Task: estimate the rev-vdW-DF2 result for W(C2H4)Cl4(ads) on W(110) (remark: some starts fell apart, so it may be short-lived).
Answer: minimum W(ads)-W(surf) bond distance 2.65 angstrom, minimum bond length from adsorbed-species carbon to surface tungsten 2.24 angstrom, minimum bond length from adsorbed-species hydrogen to surface tungsten 2.10 angstrom, minimum bond length from adsorbed-species chlorine to surface tungsten 2.45 angstrom, tungsten–carbon bond length in the adsorbate 2.34 angstrom and tungsten–hydrogen bond length in the adsorbate 2.12 angstrom

Q: What does rev-vdW-DF2 give for WO2F2/t-WSi2(112) (Si-terminated)?
A: The minimum W(ads)-W(surf) bond distance is 2.54 angstrom, the minimum bond length from adsorbed-species tungsten to surface silicon is 2.70 angstrom, the minimum bond length from adsorbed-species oxygen to surface silicon is 1.67 angstrom, the tungsten–fluorine bond length in the adsorbate is 1.89 angstrom and the longest W-O bond length in the adsorbate is 1.96 angstrom.